La2PO2 [I4/mmm] by DFT-r2SCAN => volume 20.8 Å³/atom
Ca2FeO3Br [P4/nmm] by rVV10 (remark: not the ground state) => volume 15.7 Å³/atom
CaRhC [P42/mmc] by DFT-PBEsol => volume 16.2 Å³/atom
Cs2GeF2Br2Cl2 [Fmmm] by PET-MAD-S 1.6 (machine-learned potential) => volume 30.0 Å³/atom
KOsO3 [Pm-3m] by PET-OMat-S (machine-learned potential) => volume 12.1 Å³/atom
Pt7In3 [C2/m], at 5 GPa by DFT-PBEsol => volume 15.9 Å³/atom
Co2NiGa3 [P4/mmm], -1% biaxial strain in the (001) plane by DFT-r2SCAN => volume 11.6 Å³/atom
ordered Cd0.75Hg0.25S [Amm2], +1.5% biaxial strain in the (010) plane by DFT-r2SCAN => volume 27.2 Å³/atom